First-principles data

According to ωB97X-D3(BJ), the transition state of the gas-phase ligand exchange Ru(acac)2(CO)2 + BH3 → RuH(acac)(CO)2 + BH2OC(CH3)(CHC(CH3)(O)) (singlet path, step 2 of 2; acac: acetylacetonate) has a B-O internuclear distance for the bond formed in going from reactants to products of 1.38 Å and a Mayer bond order of the new B–O bond made by the reaction of 1.20. At the B3LYP-D4/C-PCM level, the second transition state in the aqueous cleavage of the B-O bond of B(OH)F-OSi(OH)3 (a cluster model of borosilicate glass) by HF with H3PO4 (3 further explicit waters, etchant at 1 mol/L, its parts already together, associative path; at this point: 2 H transfers) shows a B–O(leaving group) distance of 1.478 Å and a magnitude of the imaginary wavenumber of 356 1/cm. According to B3LYP-D4/C-PCM, the second intermediate in the aqueous cleavage of the B-O bond of B(OH)2-OSi(OH)3 (a cluster model of borosilicate glass) by HF (1 further explicit water, etchant at 1 mol/L, associative path; at this point: adduct) has a B–O(leaving group) distance of 1.437 Å, a boron–fluorine distance in the new bond of 1.413 Å and an angle between the newly bound group and the leaving group at the reaction center of 111 °. At the ωB97X-D3(BJ) level, the product complex of the gas-phase ligand exchange MoO2(acac)2 + BCl3 → MoO2(acac)Cl + BCl2OC(CH3)(CHC(CH3)(O)) (singlet; acac: acetylacetonate) shows a B-O internuclear distance for the bond formed in going from reactants to products of 1.49 Å and a Mayer bond order of the new B–O bond made by the reaction of 1.83.